First-principles data

Task: estimate the rev-vdW-DF2 with spin-orbit coupling result for bilayer WSSe with the Se–Se interface (S–W–Se/Se–W–S) and AbA BcB stacking (P⊥ = 4 GPa, sites bottom → top, anions uppercase) (remark: not checked against measurements).
Answer: ΔEVB at K (two highest valence bands) 112 meV and average electrostatic potential at the top-layer atoms relative to the bottom-layer atoms -74.7 mV